DFT results

SevenNet-0 (machine-learned potential) predicts that Bi2S3 (space group R-3c) has a lowest q = 0 optical phonon frequency ν_opt (minus sign if imaginary) of 19.88 1/cm.
vdW-DF-cx predicts that As₂S₂Se (space group R3̄m, no. 166) has a lowest q = 0 optical phonon frequency ν_opt (minus sign if imaginary) of -37.12 1/cm.
DFT (PBEsol) gives caesium niobate (space group P4mm, no. 99) a lowest q = 0 optical phonon frequency ν_opt (minus sign if imaginary) of 88.64 1/cm, a one-third of the trace of the high-frequency dielectric tensor of 4.322, a κl,avg (300 K) of 3.479 W m⁻¹ K⁻¹, a phonon thermal conductivity perpendicular to the c-axis at 300 K of 4.340 W m⁻¹ K⁻¹, a c-axis lattice thermal conductivity at 300 K of 1.756 W m⁻¹ K⁻¹ and an isotropic average of the lattice thermal conductivity tensor at 300 K in the absence of isotopic disorder of 3.482 W m⁻¹ K⁻¹.
DFT (PBEsol) predicts that Ir₂ZrCa (space group P4/mmm, no. 123) (-3% biaxial strain parallel to (001)) has a lowest q = 0 optical phonon frequency ν_opt (minus sign if imaginary) of 88.22 1/cm.
hybrid DFT (HSE06) gives ZnCaP (space group C2/m, no. 12) a lowest q = 0 optical phonon frequency ν_opt (minus sign if imaginary) of 123.4 1/cm.
HSE12 predicts that YAl₃ (space group Pm3̄m, no. 221) (fixed Mg₃Y cell) has a lowest q = 0 optical phonon frequency ν_opt (minus sign if imaginary) of 55.50 1/cm.
DFT (r2SCAN) gives ScCaLiF₆ (space group P3, no. 143) a lowest q = 0 optical phonon frequency ν_opt (minus sign if imaginary) of 144.1 1/cm, a one-third of the trace of the high-frequency dielectric tensor of 2.489, a static refractive index n(0) averaged over directions of 1.578 and a Δn (ne − no) of 0.022.
DFT (LDA) gives PtSn₂Se₆ (space group P3̄1m, no. 162) (+1.5% biaxial strain parallel to (0001)) a lowest q = 0 optical phonon frequency ν_opt (minus sign if imaginary) of 51.76 1/cm.